Computed values

According to RPBE, cubic cobalt aluminide (CoAl) (Pm-3m) (under (110)[001] shear, all other stress components relaxed) (remark: the same calculation in r2SCAN missed its lab check) has an ideal shear strength (first peak of the true stress) of 20.2 GPa.
According to DFT-r2SCAN, an ordered substitutional alloy with C occupying 1/8 of the P sites in indium phosphide (InP) (F-43m) (In₈P₇C (F-43m), uncharged cell, pure shear stress on (111) along [11-2], other stresses zero) (remark: not checked against measurements; earlier instabilities weren't tested) has an ideal shear strength (first peak of the true stress) of 4.43 GPa, an engineering shear strain at the peak stress of 36.8 % and a change in the ideal shear strength from the pure host's of -6.8 %.